Q: What does PBEsol give for randomly placed Mo atoms on W sites in WC [P-6m2] (11.8 per 100 lattice sites, or 24% of the W sites)?
A: The minimum interatomic distance r_min for Mo-Mo pairs is 2.82 angstrom, the d_min(Mo–W) is 2.82 angstrom, the d_min(Mo–C) is 2.18 angstrom, the minimum interatomic distance r_min for W-W pairs is 2.82 angstrom, the d_min(W–C) is 2.18 angstrom and the minimum interatomic distance r_min for C-C pairs is 2.81 angstrom.